* C diffusion along the Σ5(210)[001] symmetric tilt GB in bcc W: r2SCAN meta-GGA (remark: this method missed its lab check; may depend on the cell's width) E_m(C_i) along [001] 1.13 eV
* C diffusion in bulk Cu: r2SCAN meta-GGA (remark: this method missed its lab check) migration barrier of interstitial C 1.16 eV
* C interface diffusion at the Ir(111) ∥ TaN(0001) CSL interface (WC-type TaN, N termination), 16:13 lattice match, 13.9° rotation, strains of 2.7% and 2.7% in TaN: GGA-PBEsol (remark: the same calculation in r2SCAN missed its lab check; an idealized interface) E_m(C_i) along [-101] 1.22 eV, E_m(C_i) along [1-21] 1.22 eV
* C diffusion along the (10-11)[1-210] symmetric tilt grain boundary in hcp Ru: GGA-PBEsol (remark: the same calculation in r2SCAN missed its lab check) E_m(C_i) along [1-210] 1.11 eV, E_m(C_i) along [10-1-2] 1.99 eV